TiTaRu2 (space group P4/mmm), -2% biaxial strain in the (110) plane
functional: PBEsol
out-of-plane strain ε⊥ for the (110) orientation: 2.258 %

NaLaTi2O6 (space group P4/mmm), +2% biaxial strain in the (110) plane
functional: r²SCAN
out-of-plane strain ε⊥ for the (110) orientation: -1.445 %

VO2(R), -2.4% biaxial strain in the (110) plane
functional: PBEsol
out-of-plane strain ε⊥ for the (110) orientation: 0.924 %

MnCoAl2 (space group P4/mmm), +1.2% biaxial strain in the (110) plane
functional: PBEsol
out-of-plane strain ε⊥ for the (110) orientation: -1.107 %